First-principles data

Crystal  Case  Method  Density of electronic states g(E) within roughly 0.4 eV on either side of the Fermi level [states/eV per atom]
rhombohedral barium bismuthate  Y(Bi) (site 1 of 2), 1 of 6 replaced  PBEsol  0.039